Simulation summary

[PBEsol] PbFe2TiO6 (R3) (remark: doubtful): average electron effective mass = 5.16 m_e